Simulation summary

When tetragonal La₃LuLi₄O₄ in I4mm, #107 (on the lattice of La3LuAg4O4) is calculated with SevenNet-l3i5 (machine-learned potential) (remark: without LO-TO splitting), the top optical phonon is 572 cm⁻¹.

When MgCdZnTe3 in P1 is calculated with GW (G0W0@PBE), the computed smallest direct gap is 2.409 eV.

We ran PBEsol on orthorhombic Cu₂ZnSiS₄ in Pmn2₁, #31 (-0.75% biaxial strain in the (001) plane) and found that its static permittivity is 9.6.

When tetragonal MgAl₄ in I4/m, #87 is calculated with r²SCAN, the resistivity times mean free path, ρλ (along c) is 6.238 10⁻¹⁶ Ω m².